Computed values

Compound & Case & Functional & Remark & Result \\
\hline
HfO2/SiO2 on Si(001) (model 2) & O atom (bonded to 3 Hf at 1.98 to 2.10 Å; 1.7 Å into the amorphous HfO2 from the SiO2/HfO2 interface nearest the channel's lower face) in a stack & HSE06 ΔSCF & atoms' shifts narrowly missed their lab check; one small model of the interface; includes this model's interface dipole & shift in oxygen 1s binding energy from the average for atoms inside the amorphous SiO$_2$ layer atop the channel -1.89 eV \\
a-InGaZnO (In:Ga:Zn = 4:1:1) & random atom, defect-free & HSE06 ΔSCF on r2SCAN geometries & not checked against measurements; a learned potential made the glass & O 1s ⟨ΔE$_b$⟩ over the 3 sites with bonds to 3 In (zero at the mean O binding energy of the film without defects) -0.26 eV; chemical shift of the O 1s binding energy with respect to its average in the defect-free film, averaged over the 8 O atoms bound to 3 In and 1 Zn -0.07 eV; O 1s ⟨ΔE$_b$⟩ over the 3 sites with bonds to 4 In (zero at the mean O binding energy of the film without defects) -0.19 eV; Zn 2p XPS binding-energy shift from the element's mean in the defect-free film (8-site average) -0.03 eV; Zn 2p core-level binding energy shift relative to the Zn average in the defect-free film (minimum over 8 sites) -0.36 eV; Zn 2p core-level binding energy shift relative to the Zn average in the defect-free film (maximum over 8 sites) 0.31 eV \\
a-InGaZnO (In:Ga:Zn = 3:2:1) & O atom (neighbours Ga at 1.91 Å (which has 4 O), In at 2.10 Å (6 O), In at 2.11 Å (5 O); 2.44 Å from the defect) at an O vacancy holding one H (charge -1; as H on metal; the missing O was bonded to 2 In and 2 Ga; nearest metals Ga at 2.0 Å, In at 2.1 Å, In at 2.2 Å, Ga at 2.2 Å and In at 3.5 Å) & HSE06 ΔSCF on r2SCAN geometries & not checked against measurements; a learned potential made the glass; metals trap two of the electrons, and in HSE06 such forms are almost never as stable as charge +1; without the cell's charged background, about 0.2 eV higher per unit of positive charge & O 1s core-level binding energy shift relative to the O average in the defect-free film -0.69 eV \\
a-In-Zn-O (cation ratio In:Zn = 2:1) & O atom (neighbours Zn at 1.92 Å (which has 4 O), In at 2.04 Å (5 O), In at 2.09 Å (5 O); 3.88 Å from the defect) at an O vacancy holding one H (charge +1; as H on metal; the missing O was bonded to 3 In and 1 Zn; nearest metals Zn at 2.2 Å, In at 2.2 Å, In at 2.3 Å, In at 2.3 Å and Zn at 3.4 Å) & LAK ΔSCF on r2SCAN geometries & not checked against measurements; a learned potential made the glass; without the cell's charged background, about 0.2 eV higher per unit of positive charge & O 1s core-level binding energy shift relative to the O average in the defect-free film -0.27 eV \\
(100)-oriented Si$_{0.5}$Ge$_{0.5}$ in the 2×1 dimer reconstruction with one chemisorbed H at every dimer atom & O atom (in C3H7O2; bonded to C, and to Si of the surface) of reacted EtCOOH (turned into C3H7O2 (with H from the slab, on Si)), coverage = 0.82/nm2 & r2SCAN ΔSCF on r2SCAN+rVV10 geometries & not checked against measurements; one random arrangement of the alloy; other products may be lower & core-level O 1s binding-energy shift (relative to O bonded to C in gaseous EtCOOH) -1.65 eV; initial-state part of the O 1s shift (relative to O bonded to C in gaseous EtCOOH) 0.79 eV; final-state (screening) part of the O 1s shift (relative to O bonded to C in gaseous EtCOOH) -2.44 eV \\
amorphous In-Ga-Zn oxide (In:Ga:Zn = 2:1:3) & O atom (neighbours Zn at 1.90 Å (which has 4 O), Zn at 1.92 Å (5 O), In at 2.17 Å (6 O), Zn at 2.50 Å (5 O)), defect-free, quenched sample 1 & LAK ΔSCF on r2SCAN geometries & not checked against measurements; a learned potential made the glass & O 1s core-level binding energy shift relative to the O average in the defect-free film -1.17 eV \\
a-Ga-Zn-O (cation ratio Ga:Zn = 2:1) & O atom (of a hydroxyl; neighbours Ga at 1.85 Å (which has 4 O), Ga at 1.97 Å (4 O); H at 0.984 Å; 0.98 Å from the defect) at interstitial H (charge -1; as a hydroxyl; nearest metals Ga at 2.5 Å, Ga at 2.5 Å, Zn at 2.9 Å, Ga at 3.0 Å and Ga at 3.2 Å) & r2SCAN ΔSCF & a learned potential made the glass; metals trap two of the electrons, and in HSE06 such forms are almost never as stable as charge +1; includes a lasting rearrangement of the glass; without the cell's charged background, about 0.2 eV higher per unit of positive charge & O 1s core-level binding energy shift relative to the O average in the defect-free film 1.53 eV \\
a-HfO$_2$/a-SiO$_2$ stack & O atom (bonded to 3 Hf at 1.92 to 2.13 Å; 3.9 Å from the defect's centre; 3.2 Å into the amorphous HfO2 from the interface) at an O vacancy (charge +2; 5.5 Å into the amorphous HfO2 from the interface) in a stack & PBEsol ΔSCF on HSE06 geometries & atoms' shifts narrowly missed their lab check; one small model of the interface & O 1s core-electron binding energy shift (ΔCEBE), zeroed at the interior average of the amorphous HfO$_2$ film without the defect 0.32 eV; initial-state part of ΔE$_B$(O 1s) w.r.t. the mean E$_B$ of interior sites in amorphous HfO$_2$ with the defect absent 0.25 eV; total minus initial-state O 1s BE shift, both measured from the mean line inside the amorphous HfO$_2$ with the defect absent 0.07 eV \\